{"compound": "H2O on an amorphous SiO2 film surface with [OH] = 4.1 nm⁻²", "system": "molecular adsorption, coverage 0.69 nm⁻²", "method": "r2SCAN+rVV10", "remark": "this method missed its lab check; one small patch, and a learned potential made the glass; the surface is metastable, as it has a lower form", "adsorption energy (negative if bound) [eV]": -0.78}
{"compound": "Si(OEt)4 adsorbed on hydroxylated monoclinic HfO2(-111), with 2.3 terminal OH and 2.3 bridging OH per nm²", "system": "coverage 0.76 per nm², intact", "method": "ωB97M-V//r2SCAN+rVV10", "remark": "not checked against measurements", "adsorption energy (negative if bound) [eV]": -2.75}
{"compound": "CH3F adsorbate on a clean TiSi2(001) substrate (C54 phase)", "system": "molecular adsorption, coverage 0.64 nm⁻²", "method": "rev-vdW-DF2", "remark": "not checked against measurements; the thin slab distorts; the surface is metastable, as it has a lower form", "adsorption energy (negative if bound) [eV]": -0.62}
{"compound": "adsorption of HF on fluorinated anatase TiO2(101) bearing 5.2 terminal and 5.2 bridging F per nm²", "system": "molecular adsorption, coverage 0.86 nm⁻²", "method": "r2SCAN+rVV10", "remark": "not checked against measurements", "adsorption energy (negative if bound) [eV]": -0.26}